Computed values

| formula | symmetry | case | method | remark | result |
|---|---|---|---|---|---|
| trigonal Ti₉InGa₂N₃ | P3̄m1 | - | vdW-DF-cx | doubtful: it includes the strain energy of another functional's geometry | formation energy -1.13 eV per atom |
| monoclinic FeAs₄ | C2/m | S on the As site (S_As) (next to 3 As and 1 Fe), 1 of 24 replaced | SCAN+rVV10 | - | theoretical gap between filled and empty levels 0.000 eV |